β-Si3N4 (0001) facet functionalized with NH2 at 6.0/nm² and NH at 6.0/nm², N atom (in a molecule with no bond to the surface; bonded to H, C and Si; one of 2 alike) of intact adsorbed SiH2(NHtBu)2, coverage 0.67 per nm²
functional: PBEsol ΔSCF on r²SCAN+rVV10 geometries
remark: its lab check passed, but had no case like this
N 1s core ionization energy (relative to the vacuum level of the surface with no adsorbate, calibrated using one experimental peak): 402.26 eV
N 1s binding energy shift relative to the substrate peak: 1.71 eV

silanol-terminated SiO2 (α-cristobalite, (101) face) with 4.9 single ≡Si–OH sites per nm², N atom (in a molecule with no bond to the surface; bonded to H, N and C; accepting an H bond from O, donating an H bond to O) of intact adsorbed MeNHNH2, coverage 0.61 per nm²
functional: HSE06 ΔSCF on r²SCAN+rVV10 geometries
remark: its lab check passed, but had no case like this
N 1s core ionization energy (relative to the vacuum level of the surface with no adsorbate, calibrated using one experimental peak): 406.33 eV

OH-terminated m-HfO2(-111) (terminal OH: 2.3 nm⁻², bridging OH: 2.3 nm⁻²), N atom (in C9H16HfN2; bonded to 2 C and Hf, and to Hf of the surface; N-C 1.38 to 1.47 Å, N-Hf 2.30 Å, N-surface Hf 2.37 Å) of the adsorbed product of the step O-Hf(C5H5)(NMe2)2* + O → O-Hf(C5H5)(NMe2)(NMeCH2)* + OH (earlier: HfCp(NMe2)3 binds at O-H and loses NMe2 as HNMe2), coverage 0.76 per nm²
functional: r²SCAN ΔSCF on r²SCAN+rVV10 geometries
remark: its lab check passed, but had no case like this; the product may have lower forms
N 1s core ionization energy (relative to the vacuum level of the surface with no adsorbate, calibrated using one experimental peak): 403.55 eV